Computed values

r2SCAN+rVV10 gives the etch step *RuCl + *Cl → RuCl2(g) (the Ru is an adatom, and takes Cl from the terrace) on RuAl(110) bearing 6.0 Cl per nm² on the terrace (1.00 nm² supercell) (remark: its electronic state is in doubt; r2SCAN+rVV10's magnetism here may be an artefact; the open-shell product is less sure) a zero-point correction to the reaction energy to the separated products of -0.04 eV. r2SCAN+rVV10 predicts that the etch step (*Ge)GeF3 → *GeF + GeF2(g) (GeF2 leaving; once the site has reacted with 2 HF) on Ge(110), with one H on each top Ge atom (1.36 nm² cell) (remark: may include the relief of strain in an etched pit) has a zero-point correction to the reaction energy to the separated products of -0.06 eV. r2SCAN+rVV10 gives the etch step (*Ge)(*Si)(*SiCl)GeCl + H(g) → (*Ge)(*SiCl)GeHCl + *Si• (H• breaking the Ge-Si back bond, from the Ge side) on Si0.5Ge0.5(100)-(2×1), with one Cl on each dimer atom (at a site with one Ge that starts bonded to Cl at 2.16, Si at 2.41, Si at 2.47 and Ge at 2.44 Å, whose 2.41 Å bond breaks, 1.22 nm² cell) (remark: one random arrangement of the alloy; other bonds change too) a change in zero-point energy from the separated reactants to the product of 0.17 eV. r2SCAN+rVV10 gives the reaction Si2H6 → SiH3* + SiH3* (dissociative adsorption) on bare Al(111) (1.10 nm² cell) (remark: other bonds change too) a zero-point vibrational energy (ZPVE) correction to the reaction energy of the product relative to the separated reactants of -0.04 eV. r2SCAN+rVV10 gives the reaction In-O + CH3OH → In-OCH3 + H-O of one molecule with one In-O bond in amorphous In2O3 (at one 2.12 Å bond picked for a low product, with the attacked In bonded to 6 O, and the leaving O to 4 In at angles of 94°, 94° and 115° to the bond) (remark: a learned potential made the glass; other bonds change too; the molecule splits at another bond first; the attacked bond doesn't fully break) a ΔE_ZPE for the reaction (starting from the free gas and the empty glass) of 0.09 eV. r2SCAN+rVV10 gives the reaction Ca-O + HF → Ca-F + H-O of one molecule with one Ca-O bond in amorphous CaMgSi2O6 (at one 2.31 Å bond picked for a low transition state, with the attacked Ca bonded to 6 O, and the leaving O to 1 Si and 2 Ca at angles of 108° and 132° to the bond) (remark: a learned potential made the glass; other bonds change too; the molecule falls apart with no barrier; the attacked bond doesn't fully break) a ΔE_ZPE for the reaction (starting from the free gas and the empty glass) of 0.08 eV. r2SCAN+rVV10 gives the ligand transfer F* + Hhfac → hfac* + HF, which hands hfac to a top Li atom (originally bonded to 5 F) on LiF surface with (100) orientation (1.18 nm² supercell) (remark: the product has a lower form) a ZPVE correction to ΔE_rxn (separated products relative to separated reactants) of -0.09 eV. r2SCAN+rVV10 predicts that the reaction H(g) + Cl* → HCl(g) (abstraction by a radical) at a surface C atom on otherwise H-passivated C(110) diamond surface (next to an H-covered C atom, in-plane cell area 1.07 nm²) has a ZPE(separated products) − ZPE(separated reactants) of 0.12 eV. r2SCAN+rVV10 gives the reaction Ta-N + HBr → Ta-Br + H-N of one molecule with one Ta-N bond in amorphous Ta3N5 (at one 2.06 Å bond picked for a low transition state, with the attacked Ta bonded to 6 N, and the leaving N to 3 Ta at angles of 103° and 119° to the bond) (remark: a learned potential made the glass; other bonds change too; the molecule falls apart with no barrier; the attacked bond doesn't fully break) a ΔE_ZPE for the reaction (starting from the free gas and the empty glass) of 0.17 eV. r2SCAN+rVV10 gives the reaction O-WCl4* + H2O → O-WCl3(OH)* + HCl (co-reactant's ligand exchange; following O-H* + WCl5 → O-WCl4* + HCl; the grafted W is bonded to one O and one OH of the surface) on amorphous InGaZnO4 with 6.9 OH groups per square nanometer (1.16 nm² supercell) (remark: charge probably enters the slab's conduction band, so it's sensitive to the k-mesh and method; one patch of a glass that a learned potential made; other bonds change too; the reference surface relaxed to a lower form; the starting fragment isn't quite the equation's) a ZPE(separated products) − ZPE(separated reactants) of -0.07 eV. r2SCAN+rVV10 predicts that the reaction N-H* + N-Ta(NH2)4* → (N)2Ta(NH2)3* + NH3 (condensation; following N-H* + TaCl5 → N-TaCl4* + HCl and then N-TaCl4* + NH3 → N-TaCl3(NH2)* + HCl and then N-TaCl3(NH2)* + NH3 → N-TaCl2(NH2)2* + HCl and then N-TaCl2(NH2)2* + NH3 → N-TaCl(NH2)3* + HCl and then N-TaCl(NH2)3* + NH3 → N-Ta(NH2)4* + HCl; the grafted Ta is bonded to one NH of the surface) on β-Si3N4(0001) with respective NH2 and NH surface densities of 6.0 and 6.0 nm⁻² (cell area 1.50 nm²) (remark: may be largely strain) has a zero-point correction to the reaction energy to the separated products of -0.03 eV. r2SCAN+rVV10 gives the etch step F(g) → F (on the site's own Si), with the surface's Si-Si parted (the first reaction of F• near the Si-Si dimer bond of (*Si)2(*SiF)SiF; biaxially strained by -2%) on Si(100)-(2×1), with one F on each dimer atom (1.14 nm² cell) a change in zero-point energy from the separated reactants to the product of 0.06 eV.